optB88-vdW//rev-vdW-DF2 gives the reaction Si2H6* → 2 SiH3* on Si-terminated PtSi(011) (axes b < a < c) precovered with 5.1 F per nm² (surface cell area 1.58 nm²) (remark: not checked against measurements; it may split as it lands) a reaction energy (each species adsorbed separately) of -0.43 eV.
rev-vdW-DF2 on r2SCAN+rVV10 geometries predicts that the reaction Si-C + HBr → Si-Br + H-C of one molecule with one Si-C bond in Si32C16O48H32 supercell representing OSG (SiCOH) with one CH2 bridge per three oxygen bridges (lowest value found among bonds of this type) (remark: the same calculation in r2SCAN+rVV10 missed its lab check on reaction energies; the glass is a bond-switching model) has a reaction energy (from the free gas and the empty glass, negative if favourable) of -1.04 eV.
RPBE//rev-vdW-DF2 gives the reaction Mo((CH3)3CN)(N(CH3)2)2* → Mo((CH3)3CN)(N(CH3)2)* + N(CH3)2* on Mo/Si-terminated tetragonal MoSi2(110) (remark: this method puts whole depositions too far uphill) a reaction energy (each species adsorbed separately) of -0.18 eV.
optB88-vdW//rev-vdW-DF2 gives CH3CH2CHC(ads) → CH3CHCHC(ads) + H(ads) on the Pt(111) surface (remark: not checked against measurements) a reaction energy (each species adsorbed separately) of 0.18 eV.
optB88-vdW//rev-vdW-DF2 gives the reaction NH3* + Br* → NH2* + HBr* on Si-terminated Mo5Si3(110) (remark: not checked against measurements) a reaction energy (each species adsorbed separately) of 1.14 eV.
r2SCAN+rVV10//rev-vdW-DF2 predicts that the reaction Ta((CH3)3CN)(N(CH3)2)(NH2)* → Ta((CH3)3CN)(HN(CH3)2)(NH)* on N-terminated ε-TaN(10-11) (remark: this method puts whole depositions too far uphill) has a reaction energy (each species adsorbed separately) of 0.13 eV.
r2SCAN+rVV10 gives the etch step (*Si)(*SiF)SiF2 + H(g) → (*SiF)SiHF2 + *Si• (H• breaking the Si-Si back bond; once the site has reacted with 1 F2) on F-Si(110) surface with each top Si atom singly terminated (1.25 nm² surface cell) (remark: not checked against measurements) a reaction energy (from the separated reactants to the product) of -1.92 eV.
r2SCAN+rVV10 predicts that the reaction SiH3* → SiH2* + H* (further dissociation; following SiH3(NiPr2) → SiH3* + NiPr2*; the grafted Si is bonded to one Ge of the surface) on bare Ge(100), with buckled dimers (p(2×2)) (1.28 nm² cell) (remark: not checked against measurements) has a reaction energy (to the product, at the best site found) of -0.18 eV.